First-principles data

Q: What does r2SCAN give for Si: the Si(001) surface with 4 O and 1 H added, structure 8cf40d?
A: The E − E$_{initial}$ is -0.19 eV.